Simulation summary

trigonal SnSiC2 (space group P3m1, no. 156), neutral carbon self-interstitial (C_i), supercell size: 36 atoms by AM05 => net μ_spin per cell 2 μ_B, largest local magnetic moment (spin contribution) 0.344 μ_B